formula  symmetry  case  functional  remark  relaxation volume for q = +1, EF at the VBM [Å3]  trace of the relaxation volume tensor for q = +1, EF at the CBM [Å3]  change in formation energy per unit tensile biaxial strain in the (001) plane for charge state +1 with the Fermi level at the valence band maximum [meV/%]  rate of change of formation energy with axial tensile strain, stress applied along [100] only, charge +1, electron chemical potential at the valence band maximum [meV/%]
monoclinic HfO2  P21/c  Sn on Hf's site next to interstitial Cu, in its lowest form at each charge  HSE  not checked against measurements  7.2  7.2  -53  -11